First-principles data

We ran rev-vdW-DF2 on WO2Cl2 adsorbed on the O-precovered (12.9 nm⁻²), Si-terminated (112) surface of tetragonal WSi2 (cell cross-section 1.24 nm^2) (remark: the surface itself rearranges; an adsorbed state may be short-lived; it may split as it lands; may include a further rebuilding of the surface) and found that its shortest bond from adsorbate O to surface Si is 1.79 Å, its W-Cl bond length within the adsorbate is 2.23 Å and its longest W-O bond length within the adsorbate is 1.80 Å.